First-principles data

With r2SCAN meta-GGA, we obtain for cubic GeCO₄ (F4̄3m) (remark: doubtful) a m_h* (harmonic average over directions) of 1.877 m0.

Calculations on rhombohedral GaScO₃ (R3c) (+1.6% uniaxial strain along [11-20], other dimensions held) with DFT (PBE) (remark: doubtful) yield a m_h* (harmonic average over directions) of 2.063 m0.